Within HSE06, a neutral xenon interstitial (Xe_i) in Sr2PtZn7 [P-4m2, no. 115] (30-atom supercell, elemental reference states) (remark: doubtful: it includes the strain energy of another functional's geometry) is found to have a formation energy of 7.08 eV.

Within rVV10, a neutral sulfur antisite on the molybdenum site (SMo) in WMoS3Te [R3m, no. 160] (24-atom supercell, elemental reference states) is found to have a formation energy of 3.93 eV.

A neutral sulfur vacancy (VS) (site 2 of 5) in Cd6S5Se [Cm, no. 8] (36-atom supercell, elemental reference states) was studied in r2SCAN, where its formation energy equals 3.01 eV.

Within LAK, a neutral krypton interstitial (Kr_i) in KInH [R-3m, no. 166] (24-atom supercell, elemental reference states) (remark: doubtful: it includes the strain energy of another functional's geometry) is found to have a formation energy of 0.36 eV.

A neutral barium vacancy (VBa) in BaZnIn3 [I4mm, no. 107] (25-atom supercell, elemental reference states) was studied in HSE06 (remark: doubtful: it includes the strain energy of another functional's geometry), where its formation energy equals 3.30 eV.

A neutral H interstitial in HfPtGe [Pnma] (24-atom cell, from the pure elements) was studied in PBEsol, where its formation energy equals 0.43 eV.

Within LDA, a neutral copper antisite on the antimony site (CuSb) in Cs4RbCuSb2 [R-3m, no. 166] (32-atom supercell, elemental reference states) (remark: doubtful: it includes the strain energy of another functional's geometry) is found to have a formation energy of 3.79 eV.

A neutral ruthenium antisite on the tantalum site (RuTa) (site 4 of 4) in Ta15Ru [Pm-3m, no. 221] (Ru-rich environment, 32 atoms per supercell) was studied in TM (remark: doubtful: it includes the strain energy of another functional's geometry), where its formation energy equals -0.86 eV.

A neutral copper interstitial (Cu_i) in Rb2PdN2O4Cl2 [Cmce, no. 64] (44-atom supercell, elemental reference states) was studied in PBEsol (remark: doubtful: the cell isn't fully relaxed), where its formation energy equals 1.88 eV.

Within r2SCAN, a neutral Ca vacancy in Ca2Ni3P4 [P-4m2] (36-atom cell, from the pure elements) is found to have a formation energy of 3.83 eV.

A neutral tellurium vacancy (VTe) (next to 4 Hg) in CdHg3S2Te2 [Amm2, no. 38] (32-atom supercell, elemental reference states) was studied in PBEsol+D3 (remark: doubtful: it includes the strain energy of another functional's geometry), where its formation energy equals 2.53 eV.

A neutral bromine self-interstitial (Br_i) in RuBr3 [P63/mcm, no. 193] (Ru-rich environment, 24 atoms per supercell) was studied in PET-MAD-S 1.6 (machine-learned potential) (remark: doubtful: it includes the strain energy of another functional's geometry), where its formation energy equals 2.64 eV.

Within N12, a neutral Se interstitial in Mg2Cd2SeTe3 [R3m] (32-atom cell, from the pure elements) (remark: doubtful: it includes the strain energy of another functional's geometry) is found to have a formation energy of 0.94 eV.

Within OFR2, a neutral iron antisite on the aluminum site (FeAl) in FeAlSi [I4mm, no. 107] (27-atom supercell, elemental reference states) (remark: doubtful: it includes the strain energy of another functional's geometry) is found to have a formation energy of 0.30 eV.

A neutral selenium vacancy (VSe) (site 3 of 3) in Cd2Hg2SSe3 [Pm, no. 6] (32-atom supercell, elemental reference states) was studied in r2SCAN+SOC (remark: doubtful: it includes the strain energy of another functional's geometry), where its formation energy equals 2.16 eV.

A neutral indium self-interstitial (In_i) in In4Ga2AlP7 [Cm, no. 8] (42-atom supercell, elemental reference states) was studied in PBEsol (remark: doubtful), where its formation energy equals 3.68 eV.

Within PBEsol, a neutral niobium vacancy (VNb) in NbZn2Al [P4/mmm, no. 123] (32-atom supercell, elemental reference states) is found to have a formation energy of 1.70 eV.

Within PET-OMat-S (machine-learned potential), a neutral hydrogen interstitial (H_i) in UCo2Si2 [Fmmm, no. 69] (30-atom supercell, elemental reference states) is found to have a formation energy of 0.26 eV.

Within HSE06, a neutral hydrogen interstitial (H_i) in NbWMo2Se8 [Cm, no. 8] (24-atom supercell, elemental reference states) (remark: doubtful: it includes the strain energy of another functional's geometry) is found to have a formation energy of 0.75 eV.

Within PBEsol, a neutral Te interstitial in MgZn6Te7 [R3m] (42-atom cell, from the pure elements) is found to have a formation energy of 1.56 eV.

A neutral hydrogen interstitial (H_i) in Au14ZnIn [P4/mmm, no. 123] (32-atom supercell, elemental reference states) was studied in r2SCAN+SOC (remark: doubtful: it includes the strain energy of another functional's geometry), where its formation energy equals 0.83 eV.

Within PBEsol, a neutral Co vacancy (site 3 of 4) in Zr3Co8Ni [Cm] (36-atom cell, from the pure elements) (remark: doubtful: it relaxed to a cell whose proportions differ from the given one's by over 8%) is found to have a formation energy of 2.00 eV.

Within r2SCAN, a neutral ruthenium antisite on the silver site (RuAg) in TiRuAgAl [I-4m2, no. 119] (36-atom supercell, elemental reference states) is found to have a formation energy of -2.02 eV.

A neutral niobium antisite on the tungsten site (NbW) in Nb2WSi3C6 [P3m1, no. 156] (48-atom supercell, elemental reference states) was studied in r2SCAN+SOC (remark: doubtful: it includes the strain energy of another functional's geometry), where its formation energy equals -1.22 eV.